PBE gives hexagonal close-packed thallium ((0001) in-plane biaxial strain of +0.5%) (remark: doubtful: the k-mesh, or the interpolation on it, may be too coarse) a lattice constant c of 5.541 Å, a calculated density of 10.70 g/cc, a mean NN distance of 3.476 Å, a shortest Tl–neighbor distance in the first coordination shell of 3.476 Å and a strain component in the direction normal to (0001) of -0.302 %. As measured, unstrained Tl (hcp, P63/mmc) has a = 3.45, c = 5.514 Å (form stable below 230 C). As measured, unstrained Tl (α, hexagonal, P63/mmc) has a density of 11.85 g/cm³ (293 K).
PBE predicts that lithium vanadium oxide (LiVO₂) in I4₁/amd, No. 141 (under uniaxial strain of -1.2% in the [110] direction) has a lattice constant c of 8.377 Å, a calculated density of 4.258 g/cc, a mean NN distance of 2.018 Å, a shortest V–neighbor distance in the first coordination shell of 2.006 Å, a first-shell V bond distance (max.) of 2.056 Å and a ⟨ε⊥⟩ of 0.363 %. In the lab, unstrained LiVO2 (R-3m) shows a density of 4.4 g/cm³.